Simulation summary

[r2SCAN+rVV10] silanol-terminated alpha-cristobalite SiO₂ (101) surface (4.9 single OH/nm²) after a HF uptake of 2.5 molecules/nm², 1.63 nm² surface cell: number of broken back bonds in the cell = 0.0
[r2SCAN+rVV10] restructured clean m-HfO₂(001) after substituting 2 Cl for each of 5.7 O atoms per nm², 1.05 nm² surface cell (remark: a rebuilt layer, which a real surface needn't reach): number of broken back bonds in the cell = 7
[r2SCAN+rVV10] a rearranged form of fluorinated rutile TiO2(110), with terminal F and bridging F, after adsorbing 1.7 HF per nm², 1.15 nm² cell (remark: a rebuilt layer, which a real surface needn't reach; sensitive to the slab's thickness): number of broken back bonds in the cell = 10
[r2SCAN+rVV10] H/Al(110) with 2.2 H atoms nm⁻² adsorbed on the originally clean surface, 0.90 nm² surface cell: number of broken back bonds in the cell = 0.0